First-principles data

With DFT-r2SCAN, we obtain for P on C's site next to interstitial C in 4H-SiC (space group P63mc) (on the quasi-cubic site of C, net spin 0 μB at charge +3 and 1 μB at charge +2, in a metastable form at charge +3) (remark: it has rearranged away from the named sites; the pair isn't bound at some charges; the carrier changes its orbital on the way; one vibration describes it poorly; one charge would lose its carrier to a band; from an extrapolated curve; such barriers missed their lab check, and real ones can be far lower) a classical barrier to electron trapping by the defect in charge state +3, from configuration-coordinate curves of 2.30 eV.
With DFT-r2SCAN, we obtain for a N–vacancy defect pair (N_O–V_O) in bixbyite indium oxide (space group Ia-3) (μ_tot(q = +2) = 1 μB, μ_tot(q = +1) = 0 μB, q = +2 in a metastable atomic configuration) (remark: one charge is never the lowest (negative U); such barriers missed their lab check, and real ones can be far lower) a classical barrier to electron trapping by the defect in charge state +2, from configuration-coordinate curves of 0.10 eV.
With DD-r2SCAN, we obtain for a H–O defect pair (H_i–O_i) in m-hafnium oxide (μ_tot(q = +1) = 0 μB, μ_tot(q = 0) = 1 μB, q = 0 in a metastable atomic configuration) (remark: a lower electronic state was found; one charge is never the lowest (negative U); from an extrapolated curve; such barriers missed their lab check, and real ones can be far lower) a classical barrier to electron trapping by the defect in charge state +1, from configuration-coordinate curves of 0.01 eV and a ΔE_b for e⁻ capture (Marcus), initial charge state +1 of 0.00 eV.
Calculations on Sn on Ga's site next to a vacancy of Ga in InGaZnO4 (space group P2/m) (with its cations ordered, net spin 1 μB at charge -1 and 0 μB at charge -2) with HISS (remark: one charge is never the lowest (negative U); such barriers missed their lab check, and real ones can be far lower) yield a classical barrier to electron trapping by the defect in charge state -1, from configuration-coordinate curves of 0.10 eV, a ΔE_b for e⁻ capture (Marcus), initial charge state -1 of 0.15 eV and a Marcus activation energy for hole capture by the defect in charge state -2 of 0.06 eV.
Calculations on an In–Te defect pair (In_Si–Te_Si) in diamond cubic silicon (total magnetic moment 0 μB for q = +1 and 1 μB for q = 0) with HISS (remark: depends on the cell's size; from an extrapolated curve; such barriers missed their lab check, and real ones can be far lower) yield a classical barrier to electron trapping by the defect in charge state +1, from configuration-coordinate curves of 0.03 eV.